DFT results

Calculations on a WSSe/WSSe bilayer whose lower layer has its S side up and upper layer its S side down (Se-W-S then S-W-Se from the bottom), stacked midway between AbA BcB and AbA CaC (under a vertical pressure of 1 GPa, sites lettered from the bottom, anions in capitals) with rev-vdW-DF2 (remark: not checked against measurements; sensitive to the choice of valence shells) yield a GSFE (enthalpy) w.r.t. AbA BcB stacking of 23.09 meV per unit cell and a d_int (distance between the layers' facing atomic planes) of 3.006 Å.